Calculated properties

Task: estimate the PBEsol result for ordered CdS0.5Se0.5 (space group No. 156).
Answer: a-axis length 4.217 angstrom, unit-cell parameter c 20.64 angstrom, crystallographic density Dx 5.264 g/cc and mean distance to the closest neighbouring atom 2.567 angstrom